First-principles data

- coincidence interface of NiAl(110) with N-terminated wurtzite AlN(000-1), commensurate 8:11 interface supercell, rotated 12.4°, AlN strained 3.7%/-2.7%: r²SCAN (remark: an idealized interface; the partner is strained, as a thick film wouldn't be; a lower structure may exist) shortest Al-Al distance across the interface 2.65 Å, d$_{min}$(Al-N) across the interface 1.88 Å, d$_{min}$(Ni-Al) across the interface 2.72 Å, d$_{min}$(Ni-N) across the interface 1.98 Å